Computed values

a-Sr$_{0.7}$Nb$_{0.3}$O$_{1.45}$ gate dielectric on GaN / r2SCAN with hybrid band edges (remark: a learned potential made the glass; this method missed its lab check) / ΔE$_{v}$ (barrier for holes): 0.775 eV
Co$_{2}$RhIr$_{9}$ [P4/mmm, no. 123] / DFT-r2SCAN / Co-site field-gradient asymmetry parameter: 0.00
Fe$_{5}$Ir [Cmmm, no. 65], Ir-193 Moessbauer spectrometry / DFT-r2SCAN / Ir quadrupole splitting: -0.31 mm/s / iridium electric field gradient (V$_{zz}$): -1.90 ×10²¹ V/m² / Ir-site field-gradient asymmetry parameter: 0.61
V$_{3}$Fe$_{2}$Pt$_{3}$ [Immm, no. 71] / r2SCAN with spin–orbit coupling / orbital magnetic moment of iron with spins along c: 0.059 Bohr magnetons / Fe orbital moment for magnetization along the b axis: 0.048 Bohr magnetons
pyrite-type RuS$_{2}$ [Pa$\bar{3}$, no. 205] / GW (G0W0@r2SCAN) / calculated electronic band gap: 1.21 eV [experiment: band gap = 1.3 eV]
Y$_{2}$Ir$_{5}$GaB$_{2}$ [P4/mbm, no. 127] / DFT-r2SCAN / boron electric field gradient (V$_{zz}$): -0.26 ×10²¹ V/m² / absolute value of the nuclear quadrupole coupling constant of boron: 0.253 MHz
V$_{3}$Ag [Cmmm, no. 65] / r2SCAN with spin–orbit coupling / MCA constant: 0.072 MJ/m³ / magnetic anisotropy energy (MAE): 0.013 meV per magnetic atom
HgCdSe$_{2}$ [P3m1, no. 156], free holes / HSE06 with spin–orbit coupling / (PF/τ)_max (600 K, abs(S) ≥ 100 μV/K): 15 ×10¹⁰ W/(m K² s)
Ba$_{2}$AgAu [Amm2, no. 38] / DFT-r2SCAN / gold electric field gradient (V$_{zz}$): 12.0 ×10²¹ V/m² / Au-site field-gradient asymmetry parameter: 0.44 / absolute value of the nuclear quadrupole coupling constant of gold: 159 MHz / highest-frequency Au NQR line: 82.2 MHz
WSe$_{2}$ [P$\bar{6}$m2, no. 187] / HSE06 with spin–orbit coupling / number density of carriers of each sign without doping at 600 K: 9.4e+13 cm⁻³
TaIr$_{2}$ [Cmmm, no. 65] / DFT-r2SCAN / tantalum electric field gradient (V$_{zz}$): -2.55 ×10²¹ V/m² / Ta-site field-gradient asymmetry parameter: 0.64 / absolute value of the nuclear quadrupole coupling constant of tantalum: 195 MHz / highest-frequency Ta NQR line: 40.1 MHz
CuAuIn2S4 [Fmm2] / DFT-r2SCAN / rms vibrational amplitude of copper along a single axis at T = 298 K: 0.142 Å / rms vibrational amplitude of gold along a single axis at T = 298 K: 0.136 Å / rms vibrational amplitude of indium along a single axis at T = 298 K: 0.116 Å / rms vibrational amplitude of sulfur along a single axis at T = 298 K: 0.113 Å
Sr2MnHfS5 [Cmc21] / DFT-r2SCAN / rms vibrational amplitude of strontium along a single axis at T = 298 K: 0.113 Å / rms vibrational amplitude of manganese along a single axis at T = 298 K: 0.115 Å / rms vibrational amplitude of hafnium along a single axis at T = 298 K: 0.093 Å / rms vibrational amplitude of sulfur along a single axis at T = 298 K: 0.097 Å
amorphous Bi$_{0.16}$Nb$_{0.15}$Te$_{0.69}$O$_{1.995}$ / DFT-r2SCAN (remark: a learned potential made the glass) / zero-frequency dielectric constant: 26.606
Sr$_{3}$CoIrO$_{6}$ [C2/c, no. 15] / r2SCAN+U / iridium electric field gradient (V$_{zz}$): -29.6 ×10²¹ V/m² / Ir-site field-gradient asymmetry parameter: 0.43
MnPd$_{6}$Cu$_{2}$ [C2/m, no. 12] / r2SCAN with spin–orbit coupling / orbital moment per Mn atom for M ∥ [0.34 0 1]: 0.013 Bohr magnetons / orbital moment per Cu atom for M ∥ [0.34 0 1]: 0.002 Bohr magnetons / Mn orbital moment for magnetization along the b axis: 0.017 Bohr magnetons